Calculated properties

compound, space group, theory, compression modulus [GPa]
B4Ba7Se13, #15, r2SCAN+rVV10, 33
D022 HfAl3, I4/mmm, DFT (r2SCAN), 114
In31S32Te16V, #8, r2SCAN+rVV10, 20
Mo2IrB2, Pnnm, DFT (r2SCAN), 326
AsCaKO4, #148, r2SCAN+rVV10, 57
In3Mg5, #69, r2SCAN+rVV10, 48
PdSn, #62, DFT (r2SCAN), 108
Bi2CdO4, #141, DFT (r2SCAN), 34
AsNb3, #86, r2SCAN+rVV10, 196
AgGeP3Si, #9, DFT (r2SCAN), 85
BaNa2O7Ta2, #139, DFT (r2SCAN), 127
MgB7, Imma, r2SCAN+rVV10, 192
Au3Bi2In, #63, r2SCAN+rVV10, 89
Ag7Ga, #123, DFT (r2SCAN), 102
CaN2Th, #166, DFT (r2SCAN), 129
Ge2O7Pb2Rb2, #164, r2SCAN+rVV10, 45